{"formula": "rutile-structured TiO2 with Sb-for-Ti and N-for-O substitutions (1 and 1, respectively, per 16-f.u. supercell)", "case": "space group Cm, lowest-energy configuration sampled, fully relaxed at zero pressure", "xc": "PBEsol", "remark": "not checked against measurements", "computed band gap E_g [eV]": 1.65}
{"formula": "Ba/Ta co-substituted HfO2 (monoclinic, P21/c) with cation fractions of 3.12% and 6.25%, respectively", "case": "fully relaxed, single Hf29Ta2BaO64 SQS", "xc": "HSE06", "remark": "not checked against measurements", "computed band gap E_g (counting any defect levels) [eV]": 4.96}
{"formula": "(Mg, Ta)-codoped w-GaN with Mg on 8.33% and Ta on 4.17% of cation sites", "case": "fully relaxed, single Ga42Mg4Ta2N48 SQS", "xc": "HSE06 on r2SCAN+rVV10 geometries", "remark": "this method missed its lab check", "computed band gap E_g (counting any defect levels) [eV]": 3.17}
{"formula": "orthorhombic antipolar ZrO2 (space group No. 61, Pbca) containing scandium on 12.5% of its cation sites and charge-balancing oxygen vacancies on 3.12% of its O sites", "case": "in-plane cell vectors of the polar phase's (111) plane scaled by 0% biaxial strain, own orientation of lowest energy, one special quasi-random Zr28Sc4O62 cell", "xc": "PBEsol", "remark": "not checked against measurements", "computed band gap E_g (counting any defect levels) [eV]": 3.65}
{"formula": "tetragonal (P42/nmc) HfO2 with Ba on 6.25% of the cation sites and W on 6.25% of the cation sites", "case": "stress-free, one quasi-random Hf28Ba2W2O64 cell", "xc": "r2SCAN", "remark": "not checked against measurements; the tetragonal cell is distorted, and is tetragonal only on average", "computed band gap E_g (counting any defect levels) [eV]": 3.25}
{"formula": "zinc blende Zn0.67Mg0.33O with S on 8.33% of the anion sites", "case": "fully relaxed, single Zn32Mg16O44S4 SQS", "xc": "HSE06 on r2SCAN+rVV10 geometries", "remark": "this method missed its lab check", "computed band gap E_g (counting any defect levels) [eV]": 2.82}
{"formula": "polar orthorhombic (Pca21) Hf0.5Zr0.5O2 with Y on 6.25% of the cation sites and W on 3.12% of the cation sites", "case": "fully relaxed, single Zr15Hf14Y2WO64 SQS", "xc": "HSE06 on r2SCAN+rVV10 geometries", "remark": "not checked against measurements", "computed band gap E_g (counting any defect levels) [eV]": 3.99}
{"formula": "Ce-doped polar orthorhombic HfO2 (Pca2₁) with Ce on 12.5% of cation sites", "case": "in-plane cell vectors of the polar phase's (111) plane scaled by -2% biaxial strain, own orientation of lowest energy, one special quasi-random Hf28Ce4O64 cell", "xc": "HSE06 on r2SCAN+rVV10 geometries", "remark": "not checked against measurements", "computed band gap E_g (counting any defect levels) [eV]": 4.00}
{"formula": "(Be, Zr)-codoped w-GaN with Be on 16.7% and Zr on 16.7% of cation sites", "case": "fully relaxed, single Ga32Be8Zr8N48 SQS", "xc": "HSE06 on r2SCAN+rVV10 geometries", "remark": "this method missed its lab check", "computed band gap E_g (counting any defect levels) [eV]": 3.26}
{"formula": "antipolar orthorhombic (Pbca) Hf0.5Zr0.5O2 with La on 12.5% of the cation sites and W on 6.25% of the cation sites", "case": "stress-free, one quasi-random Hf13Zr13La4W2O64 cell", "xc": "r2SCAN+rVV10", "remark": "not checked against measurements", "computed band gap E_g (counting any defect levels) [eV]": 2.76}
{"formula": "Sc-W co-doped Pbcn ZrO2 (12.5 cat.% Sc, 6.25 cat.% W)", "case": "fully relaxed, single Zr26Sc4W2O64 SQS", "xc": "HSE06 on r2SCAN+rVV10 geometries", "remark": "not checked against measurements", "computed band gap E_g (counting any defect levels) [eV]": 4.32}
{"formula": "wurtzite-type Zn0.67Mg0.33O with calcium substituted on 8.33% of the cation sites", "case": "stress-free, one Zn28Mg16Ca4O48 SQS, most favourable unconstrained ferroelectric reversal path identified in a cell of 48 f.u.", "xc": "HSE06 on r2SCAN+rVV10 geometries", "computed band gap E_g (at the transition state) [eV]": 3.47}
{"formula": "layered hexagonal (held flat) AlN with Ca on 16.7% of the cation sites and Si on 16.7% of the cation sites", "case": "clamped to the wurtzite phase's (0001) plane at +3% biaxial strain, one quasi-random Al32Ca8Si8N48 cell", "xc": "r2SCAN+rVV10", "remark": "the same calculation in HSE06 missed its lab check", "computed band gap E_g (counting any defect levels) [eV]": 2.87}
{"formula": "polar orthorhombic (Pca21) HfO2 with Sc on 6.25% of the cation sites and compensating vacancies on 1.56% of the O sites", "case": "(111) film, in-plane biaxial strain -2%, a single quasi-random Hf30Sc2O63 configuration, best (lowest) unconstrained path found for reversing P in 32 f.u.", "xc": "HSE06 on r2SCAN+rVV10 geometries", "computed band gap E_g (at the transition state) [eV]": 4.99}
{"formula": "monoclinic (P21/c) Hf0.25Zr0.75O2 with Al on 12.5% of the cation sites and compensating vacancies on 3.12% of the O sites", "case": "stress-free, one quasi-random Zr21Hf7Al4O62 cell", "xc": "HSE06 on r2SCAN+rVV10 geometries", "remark": "not checked against measurements", "computed band gap E_g (counting any defect levels) [eV]": 5.27}
{"formula": "ZB AlN:Hf,C (2.08% of cations replaced by Hf, 2.08% of anions by C)", "case": "fully relaxed, single Al47HfCN47 SQS", "xc": "HSE06 on r2SCAN+rVV10 geometries", "remark": "this method missed its lab check", "computed band gap E_g (counting any defect levels) [eV]": 3.73}
{"formula": "bilayer of GaSe-type Ga2SSe (Se-Ga-Ga-S from the bottom) on PtSe2 in AbC BccB stacking", "case": "stacking sequence read from the bottom up, capital letters denote anions, lattice-matched by strain", "xc": "HSE06 on r2SCAN+rVV10 geometries", "remark": "not checked against measurements", "computed band gap E_g [eV]": 1.87}
{"formula": "rock-salt AlN co-doped with 8.33 at.% Ga and 8.33 at.% La (cation basis)", "case": "fully relaxed, single Al40Ga4La4N48 SQS", "xc": "HSE06 on r2SCAN+rVV10 geometries", "remark": "this method missed its lab check", "computed band gap E_g (counting any defect levels) [eV]": 3.91}
{"formula": "wz-AlN containing substitutional C and O at anion-site fractions of 4.17% and 4.17%, respectively", "case": "zero stress, Al48C2N44O2 supercell, lowest-energy unconstrained polarization switching path found for 48 formula units", "xc": "HSE06 on r2SCAN+rVV10 geometries", "computed band gap E_g (at the transition state) [eV]": 4.58}
{"formula": "polar orthorhombic (Pca21) ZrO2 with Mg on 6.25% of the cation sites and W on 6.25% of the cation sites", "case": "fully relaxed, single Zr28Mg2W2O64 SQS", "xc": "HSE06", "remark": "not checked against measurements", "computed band gap E_g (counting any defect levels) [eV]": 4.18}
{"formula": "CaTiO3 perovskite, Ca site shared with 1 La and 1 K per 8 formula units", "case": "lowest arrangement found, stress-free, space group R3", "xc": "DD-PBE0 on r2SCAN+rVV10 geometries", "remark": "not checked against measurements", "computed band gap E_g [eV]": 4.14}
{"formula": "(Be, Ti)-codoped w-GaN with Be on 4.17% and Ti on 4.17% of cation sites", "case": "stress-free, one Ga44Be2Ti2N48 SQS, most favourable unconstrained ferroelectric reversal path identified in a cell of 48 f.u.", "xc": "HSE06 on r2SCAN+rVV10 geometries", "computed band gap E_g (at the transition state) [eV]": 3.26}
{"formula": "polar orthorhombic (Pca21) ZrO2 with Zn on 3.12% of the cation sites and Mo on 3.12% of the cation sites", "case": "zero stress, single Zr30ZnMoO64 SQS, homogeneous polarization switching via Pbcm, O ions crossing the cation planes", "xc": "HSE06 on r2SCAN+rVV10 geometries", "computed band gap E_g (at the transition state) [eV]": 3.09}
{"formula": "tetragonal (P42/nmc) Hf0.5Zr0.5O2 with Mg on 6.25% of the cation sites and compensating vacancies on 3.12% of the O sites", "case": "clamped to the polar phase's (001) plane at -2% biaxial strain, in its own lowest orientation, one quasi-random Hf15Zr15Mg2O62 cell", "xc": "LDA", "remark": "not checked against measurements", "computed band gap E_g (counting any defect levels) [eV]": 4.02}